Computed values

Task: estimate the DFT (r2SCAN) result for usovite (Ba₂CaMgAl₂F₁₄).
Answer: electron mass (at 2° from the normal to the ab plane) 0.49 m_e, electron mass (along b) 0.53 m_e and electron mass (at 2° from a) 0.56 m_e

Task: estimate the DFT (r2SCAN) result for Cs₃NaPu₂O₉ (P3̄m1).
Answer: electron mass (in the ab plane) 2.9 m_e and electron mass (along c) 37 m_e

Task: estimate the r²SCAN+rVV10 result for Cs₆H₂ClF₃ (C2/m).
Answer: electron mass (along b) 0.67 m_e, electron mass (at 19° from [10−1]) 0.84 m_e and electron mass (at 22° from [101]) 0.98 m_e

Q: What does DFT (r2SCAN) give for K₇SrY₂B₁₅O₃₀ (R32)?
A: The electron mass (in the ab plane) is 0.65 m_e and the electron mass (along c) is 0.62 m_e.

Q: What does DFT (r2SCAN) give for BiMg2O2(PO4) (Pnma)?
A: The electron mass (along b) is 0.48 m_e, the electron mass (along c) is 0.94 m_e and the electron mass (along a) is 47 m_e.

Q: What does DFT (r2SCAN) give for MgAu(SeO3)2 (C2/m)?
A: The electron mass (along b) is 1.2 m_e, the electron mass (at 13° from the normal to the ab plane) is 20 m_e and the electron mass (at 13° from a) is 42 m_e.

Task: estimate the DFT (r2SCAN) result for TlGaP₂S₇ (C2).
Answer: electron mass (at 21° from [10−1]) 0.97 m_e, electron mass (along b) 1.5 m_e and electron mass (at 4° from [101]) 2.2 m_e

Task: estimate the DFT (r2SCAN) result for Sr3PbF8 (I4/mmm).
Answer: electron mass (in the ab plane) 1.2 m_e and electron mass (along c) 0.97 m_e